At the HSE06-D3(BJ)//r2SCAN+rVV10 level, the reaction SiHCl(g) → SiHCl* (addition to dangling bonds; one Si atom bonds to the bare site) at a bare C atom at a step's edge on otherwise H-passivated 4H-SiC(0001) surface with bilayer-high steps (H on an adjacent C, 2.62 nm² surface cell) (remark: not checked against measurements) shows an energy of the product relative to the separated reactants of -2.71 eV.
At the HSE06-D3(BJ)//r2SCAN+rVV10 level, the reaction Br* + H* → HBr(g) (recombinative desorption) at facing atoms of two dimer rows (Ge-Br and Ge-H) on otherwise H-terminated Si(001)-(2×1) (2.36 nm² simulation cell) (remark: not checked against measurements; a state with two lone dangling bonds may have a lower, spin-polarized form) shows a reaction energy with products at infinite separation of 2.69 eV.
At the rev-vdW-DF2 level, the reaction between the adsorbates Ti(N(CH3)2)2Cl2 and AlH2 that leaves Ti(N(CH3)2)2Cl and AlH2Cl bound to the aluminum-terminated (110) face of gamma-TiAl (remark: this method puts whole depositions too far uphill; a bond is so stretched that an adsorbate may be little more than its pieces) shows a ΔE of reaction with adsorbates at infinite separation of -0.22 eV.
At the optB88-vdW//r2SCAN+rVV10 level, the reaction MoOCl4 → MoOCl3* + Cl* on amorphous MoO3 with 4.1 OH per nm² (a model of molybdenum's native oxide) (1.46 nm² cell) (remark: not checked against measurements; one patch of a glass that a learned potential made) shows a reaction energy with the products still adsorbed, referenced to the separated reactants of -1.06 eV.